DFT results

HSE06 on r2SCAN geometries gives Sn_Si at a 90° Si-core Shockley partial on the (0001) basal plane of hexagonal carborundum (SiC) (space group P63mc) (4H polytype, Burgers vector 1/3⟨1-100⟩, line along ⟨11-20⟩, glide plane (0001), core structure: glide set, with the single-period reconstruction, one defect per 12.3 Å of line) (remark: not checked against measurements) a lowest-formation-energy charge state in the dislocation core, EF at midgap of 0.00 e and a most stable charge state in the bulk with the Fermi level at mid-gap of 0.00 e.